{"formula": "ordered In₀.₂₅Ga₀.₇₅P₀.₂₅As₀.₇₅", "sg": "R3m", "xc": "r²SCAN", "calculated smallest direct gap [eV]": 0.479}
{"formula": "(112̄0) Sc₄Ag₂ZnGa surface", "sg": "R3̄m", "case": "slab thickness = 7.1 Å", "xc": "r²SCAN", "surface energy [J/m2]": 1.33}
{"formula": "CsPbInCl₆", "sg": "P312", "xc": "PBEsol", "enthalpy of formation [eV/atom]": -1.41}
{"formula": "SbSe", "sg": "C2/m", "case": "ultrathin sheet, thickness 1 layer", "xc": "r2SCAN+D3(BJ)", "avg. NN distance rNN [Å]": 2.657, "thickness t measured between outermost atomic centres [Å]": 3.918, "unit-cell parameter a [Å]": 3.927, "cell length b [Å]": 4.214}
{"formula": "BaCaZnP₂", "sg": "Cmc2₁", "xc": "optB88-vdW", "mh* (harmonic average over directions) [mₑ]": 0.311}
{"formula": "In6GaTe6Se", "sg": "Cm", "case": "neutral Te vacancy (site 4 of 6), 42-atom cell", "xc": "HISS", "average DOS within approximately ±0.4 eV of the Fermi level [states/eV per atom]": 0.290}
{"formula": "RuRh2", "sg": "P-3m1", "xc": "MS-PBEl", "average DOS within approximately ±0.2 eV of the Fermi level [states/eV per atom]": 1.023, "average vF [10⁵ m/s]": 5.586}
{"formula": "AuCu₂Zn", "sg": "I4/mmm", "xc": "r2SCAN+SOC", "volume [Å3/atom]": 13.5}
{"formula": "Hf₃N₄ (hafnium(IV) nitride)", "sg": "R3̄m", "case": "(101̄1) surface plane, slab thickness = 14.6 Å", "xc": "PBEsol", "ionization potential (IP) [eV]": 5.47}
{"formula": "CaLa₃Pt₂", "sg": "Pmc2₁", "xc": "optB88-vdW", "average DOS within approximately ±0.4 eV of the Fermi level [states/eV per atom]": 1.009}
{"formula": "PdPt₃Te₅Se₃", "sg": "R3", "xc": "PBEsol", "remark": "doubtful: differences from other cells or methods may come from unequal k-meshes, smearings or other settings", "B0 [GPa]": 109}
{"formula": "Pd3Se4", "sg": "C2/m", "xc": "PBEsol", "volume [Å3/atom]": 18.9}